Simulation summary

[RPBE on r2SCAN geometries] TaC (Fm3̄m), Li in solid solution, Δμ_i ≤ 0 and vacancy E_f ≥ 0 as the only bounds on the rich limits, no limits from other compounds (remark: not checked against measurements): equilibrium activation energy for diffusion by the interstitial mechanism, relative to its most stable site (Ta-rich limit) = 5.79 eV, equilibrium activation energy for diffusion by the interstitial mechanism, relative to its most stable site (C-rich limit) = 6.20 eV
[r2SCAN+rVV10] fluorinated rutile TiO2(110), with 5.2 terminal F and 5.2 bridging F per nm², band of the skeletal bend at Ti bonded to two F and four O (mixed with the symmetric Ti-F stretch of F bonded to two Ti; motion of the slab's own bonds; 3 modes per cell), lateral cell size 1.1 nm² (remark: such values missed their lab check in r2SCAN+rVV10; one of several forms of this termination; less sure, as it couples to atoms that were held): harmonic vibrational frequency (intensity-weighted average) = 546 cm⁻¹
[r²SCAN] amorphous InGaZnO4 (cooled at 270 K/ps), Ga atom (neighbours O at 1.82, 1.85, 1.86 and 1.91 Å; nearest metal In at 3.04 Å; 2.4 Å from the defect) at interstitial H (charge 0; as H on metal; nearest metals Zn at 1.7 Å, Ga at 2.4 Å, Zn at 2.5 Å, Ga at 2.8 Å and In at 3.0 Å) (remark: a learned potential made the glass; the structure isn't a minimum in HSE06; this method's Ga and In couplings were 30 to 70% too small in two measured radicals; the isotropic part lacks core polarization; this form is never the stable one in HSE06): ⁶⁹Ga Fermi-contact hyperfine constant = -46.3 MHz, ⁶⁹Ga hyperfine tensor eigenvalue closest to zero = -44.4 MHz, ⁶⁹Ga hyperfine principal value (intermediate in magnitude) = -46.8 MHz, principal value of A(⁶⁹Ga) with the largest magnitude = -47.6 MHz
[harmonic transition-state theory on rev-vdW-DF2] reaction of adsorbed cyclo[C(CH₂CH₂)CHCHCHCH] with adsorbed O to adsorbed cyclo[C(CHCH₂)CHCHCHCH] and OH on Ru(101̄1) (remark: this method missed its lab check on barriers; only an estimate, as no saddle converged): log10 of the forward reaction rate per site in s⁻¹ at unit coverages and 200 °C = 2.6, log10 of the forward reaction rate per site in s⁻¹ at unit coverages and 300 °C = 4.4, log10 of the forward reaction rate per site in s⁻¹ at unit coverages and 400 °C = 5.8, log10 of the backward rate constant in site⁻¹ s⁻¹ at 300 °C and unit coverages = 2.5